DFT results

crystal	symmetry	system	method	result	experimental value
NiCo2Ge2	R3m, rhombohedral	-	r2SCAN	ρ 9.085 g/cm3; mean NN distance 2.350 Å; lattice parameter along the a axis 3.879 Å; cell parameter along the c axis 13.54 Å; avg. NN distance at the Ge site (14 neighbors) 2.656 Å	-
Sr2SiGeN4	I-4, tetragonal	-	r2SCAN	ρ 5.027 g/cm3; mean NN distance 1.983 Å; lattice parameter along the a axis 5.536 Å; cell parameter along the c axis 7.157 Å; average bond length from Ge to its 4 closest atoms 1.871 Å; average bond length from Si to its 4 closest atoms 1.760 Å	-
SrGeSO6	P312, trigonal	-	r2SCAN	ρ 4.529 g/cm3; mean NN distance 1.795 Å; lattice parameter along the a axis 4.753 Å; cell parameter along the c axis 5.402 Å; avg. NN distance at the S site (6 neighbors) 1.682 Å	-
MgCd3S4	Pmm2	-	r2SCAN	ρ 4.121 g/cm3; mean NN distance 2.497 Å; lattice parameter along the a axis 4.121 Å; lattice constant b 8.237 Å; cell parameter along the c axis 5.814 Å; avg. NN distance at the S site (4 neighbors) 2.522 Å	-
SnSc2Mg	P4/mmm, tetragonal	-	r2SCAN	ρ 4.355 g/cm3; mean NN distance 3.130 Å; lattice parameter along the a axis 4.539 Å; cell parameter along the c axis 4.310 Å; avg. NN distance at the Sn site (12 neighbors) 3.157 Å	-
AlMg2AgO4	I-42m, tetragonal	-	r2SCAN	ρ 4.219 g/cm3; mean NN distance 1.893 Å; lattice parameter along the a axis 4.802 Å; cell parameter along the c axis 8.448 Å; avg. NN distance at the Mg site (4 neighbors) 1.996 Å	-
SnMgPd	F-43m, cubic	-	r2SCAN	ρ 6.622 g/cm3; mean NN distance 2.729 Å; lattice parameter along the a axis 6.301 Å; avg. NN distance at the Mg site (4 neighbors) 2.729 Å	-
Hg4Mg2STe5	P3m1, trigonal	-	r2SCAN	ρ 6.347 g/cm3; mean NN distance 2.739 Å; lattice parameter along the a axis 4.554 Å; cell parameter along the c axis 22.16 Å; avg. NN distance at the Mg site (4 neighbors) 2.748 Å	-
ordered Ge0.25Sn0.75O	Amm2, orthorhombic	-	r2SCAN+rVV10	ρ 6.251 g/cm3; mean NN distance 2.118 Å; lattice parameter along the a axis 3.848 Å; cell parameter along the c axis 9.401 Å; avg. NN distance at the Ge site (4 neighbors) 2.066 Å	-
In2SnS	I-42d	-	r2SCAN	ρ 5.078 g/cm3; mean NN distance 2.696 Å; lattice parameter along the a axis 6.236 Å; cell parameter along the c axis 12.79 Å; avg. NN distance at the S site (4 neighbors) 2.667 Å	-
Bi4SeS3Te2	Pm	-	r2SCAN+D3(BJ)	ρ 7.155 g/cm3; mean NN distance 2.847 Å; lattice parameter along the a axis 7.230 Å; lattice constant b 4.173 Å; cell parameter along the c axis 10.03 Å; β (conventional cell) 103.9 °	-
ordered Zn0.25Cd0.75At2	P-3m1, trigonal	-	HSE06+D3	ρ 7.436 g/cm3; mean NN distance 3.015 Å; lattice parameter along the a axis 8.652 Å; cell parameter along the c axis 7.173 Å; average bond length from Cd to its 6 closest atoms 3.078 Å; average bond length from Zn to its 6 closest atoms 2.971 Å	-
SnHf2S4TeSe	Cm, monoclinic	-	r2SCAN+D3(BJ)	ρ 5.851 g/cm3; mean NN distance 2.573 Å; lattice parameter along the a axis 14.19 Å; lattice constant b 3.661 Å; cell parameter along the c axis 9.267 Å; β (conventional cell) 107.1 °	-
Cd2GeTe4	I-4, tetragonal	-	HSE06	ρ 5.676 g/cm3; mean NN distance 2.676 Å; lattice parameter along the a axis 6.188 Å; cell parameter along the c axis 12.34 Å; avg. NN distance at the Cd site (4 neighbors) 2.857 Å	-
K2CaTe2	Ibam	-	r2SCAN	ρ 2.872 g/cm3; mean NN distance 3.217 Å; lattice parameter along the a axis 8.363 Å; lattice constant b 13.79 Å; cell parameter along the c axis 7.493 Å; avg. NN distance at the Ca site (4 neighbors) 3.044 Å	-
In6ZrLi	P4/mmm, tetragonal	-	r2SCAN	ρ 7.304 g/cm3; mean NN distance 3.144 Å; lattice parameter along the a axis 6.351 Å; cell parameter along the c axis 4.436 Å; avg. NN distance at the Li site (12 neighbors) 3.148 Å	-
BaAs2	P21/m	-	PBEsol	ρ 5.745 g/cm3; mean NN distance 2.766 Å; lattice parameter along the a axis 4.874 Å; lattice constant b 3.945 Å; cell parameter along the c axis 8.754 Å; β (conventional cell) 99.54 °	-
WVNbTi	F-43m, cubic	+0.75% equibiaxial strain in (001)	r2SCAN	ρ 9.747 g/cm3; mean NN distance 2.749 Å; shortest V nearest-neighbour distance 2.749 Å; maximum first-shell bond length around vanadium 2.749 Å; out-of-plane strain normal to (001) -0.833 %	-
NbTa5Zr2O12	P1, triclinic	-	r2SCAN	ρ 8.137 g/cm3; mean NN distance 2.049 Å; lattice parameter along the a axis 6.757 Å; lattice constant b 6.764 Å; cell parameter along the c axis 6.772 Å; average bond length from Nb to its 5 closest atoms 2.158 Å	-
ordered HgSe0.2Te0.8	R3m, rhombohedral	-	r2SCAN	ρ 7.710 g/cm3; mean NN distance 2.794 Å; lattice parameter along the a axis 4.598 Å; cell parameter along the c axis 56.20 Å; avg. NN distance at the Hg site (4 neighbors) 2.815 Å	-
Al2Ga3As4Sb	R3m, rhombohedral	-	r2SCAN	ρ 4.741 g/cm3; mean NN distance 2.471 Å; lattice parameter along the a axis 4.078 Å; cell parameter along the c axis 49.94 Å; avg. NN distance at the As site (4 neighbors) 2.477 Å	-
Al2Ga2N3Sb	P3m1, trigonal	pressure: 5 GPa	r2SCAN	ρ 5.284 g/cm3; mean NN distance 2.002 Å; avg. NN distance at the Sb site (4 neighbors) 3.001 Å	-
ScZn2NO2	Cmc21, orthorhombic	-	HSE06	ρ 4.895 g/cm3; mean NN distance 1.987 Å; lattice parameter along the a axis 10.25 Å; lattice constant b 5.753 Å; cell parameter along the c axis 5.104 Å; avg. NN distance at the Sc site (4 neighbors) 2.052 Å	-
indium (In)	R-3m, rhombohedral	-	r2SCAN	ρ 5.827 g/cm3; mean NN distance 2.900 Å; lattice parameter along the a axis 8.010 Å; cell parameter along the c axis 21.20 Å; average first-shell bond length around the In site 3.020 Å	In (distorted fcc, I4/mmm): density 7.3 g/cm³